First-principles data

Crystal  Symmetry  Case  Theory  Remark  Result
Mn₂ZrGe₄O₁₂  P4/nbm, tetragonal  -  r²SCAN+U and HSE06  -  band center of the strongest IR absorption 743 1/cm; intensity of the strongest IR band 3348 km/mol; summed IR intensity ΣI_IR 13662 km/mol; frequency of the highest polar LO mode 865 1/cm
MoTe2  P-6m2  holes  HSE06 + spin-orbit coupling  -  absolute Seebeck coefficient S(T = 600 K) at doping level N = 1e+18 cm⁻³ 637 uV/K; absolute Seebeck coefficient S(T = 600 K) at doping level N = 1e+19 cm⁻³ 440 uV/K; absolute Seebeck coefficient S(T = 600 K) at doping level N = 1e+20 cm⁻³ 253 uV/K; absolute Seebeck coefficient S(T = 600 K) at doping level N = 1e+21 cm⁻³ 102 uV/K
2H-niobium(IV) selenide  -  -  r²SCAN+rVV10  -  F_vib(50 K) 32 meV per atom; F_vib(100 K) 29 meV per atom; F_vib(200 K) 12 meV per atom; F_vib(298 K) -16 meV per atom; F_vib(600 K) -146 meV per atom; F_vib(1000 K) -376 meV per atom
CeCuS₂  P2₁/c, monoclinic  -  r2SCAN  -  net magnetization 0.25 μ_B/atom
InO(OH) (indium oxide hydroxide)  Pmn2₁, orthorhombic  -  r2SCAN  -  RMS atomic displacement (In, a axis, 298 K) 0.062 Å; RMS atomic displacement (In, b axis, 298 K) 0.071 Å; square root of the c-axis mean-square displacement (MSD) of In at 298 K 0.066 Å; RMS atomic displacement (O, a axis, 298 K) 0.078 Å; RMS atomic displacement (O, b axis, 298 K) 0.077 Å; square root of the c-axis mean-square displacement (MSD) of O at 298 K 0.077 Å
CaCu2O3  Pmmn  -  r2SCAN  -  RMS atomic displacement (O, a axis, 298 K) 0.085 Å; RMS atomic displacement (O, b axis, 298 K) 0.094 Å; square root of the c-axis mean-square displacement (MSD) of O at 298 K 0.123 Å
C15 PrPt₂  -  free holes  r²SCAN + spin-orbit coupling  The undoped crystal's own electrons and holes change the coefficient by 10 μV/K or more up to 10²¹ per cm³ at 300 K, up to 10²¹ at 600 K and up to 10²¹ at 900 K, and the second set's often at heavier doping and lower temperature too. Those values hang on the overlap, and on giving electrons and holes the same relaxation time  absolute Seebeck coefficient S(T = 900 K) at doping level N = 1e+18 cm⁻³ 37 uV/K; absolute Seebeck coefficient S(T = 900 K) at doping level N = 1e+19 cm⁻³ 37 uV/K; absolute Seebeck coefficient S(T = 900 K) at doping level N = 1e+20 cm⁻³ 38 uV/K; absolute Seebeck coefficient S(T = 900 K) at doping level N = 1e+21 cm⁻³ 38 uV/K
Mo₂Se₃S  P3m1, trigonal  absolute temperature 600 K  r²SCAN+rVV10  -  lattice thermal conductivity (kL) 19 W m⁻¹ K⁻¹; κ_lat without phonon-isotope scattering 20 W m⁻¹ K⁻¹; lattice thermal conductivity κL for 100 nm grains 11 W m⁻¹ K⁻¹; phonon thermal diffusivity 9.4 mm²/s; CV/V 2.02 MJ/(m³ K); heat-capacity-weighted mean anharmonic linewidth relative to frequency (%) 0.60
TaRh₃Al₂  P4/mmm, tetragonal  -  r2SCAN  -  energy of the highest-frequency phonon mode 50 meV
Li₃Sc(BO₃)₂  P2₁/c, monoclinic  -  r2SCAN  -  band center of the strongest IR absorption 1258 1/cm; intensity of the strongest IR band 2403 km/mol; summed IR intensity ΣI_IR 10345 km/mol; frequency of the highest polar LO mode 1413 1/cm
CsAg(NO3)2  C2/m  holes  r²SCAN + spin-orbit coupling  The holes are so heavy that they may hop rather than move in bands, which the calculation assumes  absolute Seebeck coefficient S(T = 900 K) at doping level N = 1e+18 cm⁻³ 848 uV/K; absolute Seebeck coefficient S(T = 900 K) at doping level N = 1e+19 cm⁻³ 650 uV/K; absolute Seebeck coefficient S(T = 900 K) at doping level N = 1e+20 cm⁻³ 451 uV/K; absolute Seebeck coefficient S(T = 900 K) at doping level N = 1e+21 cm⁻³ 251 uV/K
NaAuO₂ (sodium aurate)  Cmcm, orthorhombic  -  r2SCAN  -  ⟨ħω_LO⟩ 43 meV